First-principles data

Calculations on N on a lattice site adjacent to interstitial O in alpha-germanium (at the measured lattice, charge -1, C1 symmetry, atom: the defect's O, with 2 Ge as neighbours) with DFT (r2SCAN) yield a Ge-O-Ge angle of 137 deg.